LiInO2 (Pna21) by r2SCAN+rVV10 -> density-of-states mass of the electrons 0.35 mₑ, electron mass in the lightest direction 0.35 mₑ, electron mass in the heaviest direction 0.37 mₑ, electrons' distance to the next band at their edge 3.18 eV, density-of-states mass of the holes 2.93 mₑ, hole mass in the lightest direction 1.64 mₑ
HgZn2F6 (Pbcn) by r2SCAN+rVV10 -> density-of-states mass of the electrons 0.47 mₑ, electron mass in the lightest direction 0.45 mₑ, electron mass in the heaviest direction 0.53 mₑ, electrons' distance to the next band at their edge 0.64 eV, density-of-states mass of the holes 25.70 mₑ, hole mass in the lightest direction 11.39 mₑ
vacancy-ordered double perovskite cesium hexabromozirconate by r2SCAN meta-GGA -> density-of-states mass of the electrons 6.98 mₑ, electron mass in the lightest direction 2.09 mₑ, electron mass in the heaviest direction 2.09 mₑ, electrons' distance to the next band at their edge 0.47 eV, density-of-states mass of the holes 6.42 mₑ, hole mass in the lightest direction 1.69 mₑ
LiTl2InCl6 (Fm-3m) by r2SCAN+rVV10 -> density-of-states mass of the electrons 0.55 mₑ, electron mass in the lightest direction 0.56 mₑ, electron mass in the heaviest direction 0.56 mₑ, electrons' distance to the next band at their edge 3.42 eV, density-of-states mass of the holes 8.13 mₑ, hole mass in the lightest direction 1.73 mₑ
Ga2I3 (P21/c) by r2SCAN+rVV10 -> density-of-states mass of the electrons 4.82 mₑ, electron mass in the lightest direction 2.17 mₑ, electron mass in the heaviest direction 2.79 mₑ, electrons' distance to the next band at their edge 0.00 eV, density-of-states mass of the holes 2.23 mₑ, hole mass in the lightest direction 0.83 mₑ
lithium hexafluorogermanate (P-31m) by r2SCAN+rVV10 -> density-of-states mass of the electrons 0.86 mₑ, electron mass in the lightest direction 0.87 mₑ, electron mass in the heaviest direction 0.88 mₑ, electrons' distance to the next band at their edge 5.00 eV, density-of-states mass of the holes 33.15 mₑ, hole mass in the lightest direction 6.60 mₑ
Na2TeBr6 (R-3) by r2SCAN meta-GGA -> density-of-states mass of the electrons 4.89 mₑ, electron mass in the lightest direction 1.16 mₑ, electron mass in the heaviest direction 3.16 mₑ, electrons' distance to the next band at their edge 0.29 eV, density-of-states mass of the holes 10.81 mₑ, hole mass in the lightest direction 5.56 mₑ
TlAlF6 (P42/m) by r2SCAN+rVV10 -> density-of-states mass of the electrons 0.47 mₑ, electron mass in the lightest direction 0.44 mₑ, electron mass in the heaviest direction 0.51 mₑ, electrons' distance to the next band at their edge 1.86 eV, density-of-states mass of the holes 6.36 mₑ, hole mass in the lightest direction 1.37 mₑ